First-principles data

According to r²SCAN, TlBiS₂ (R-3m, No. 166) has a calculated energy band gap of 0.72 eV. As measured, it has a band gap of 0.4 eV.
According to HSE06, HgZnSeS (R3m) has a calculated energy band gap of 1.23 eV.
According to r²SCAN, Sr₃Co₂O₇ (Ccce, No. 68) has a calculated energy band gap of 0.00 eV.
At the r2SCANh level, Mg₁₅PdS₁₆ (I4/mmm, No. 139) (ISPIN = 1) shows a calculated energy band gap of 1.35 eV.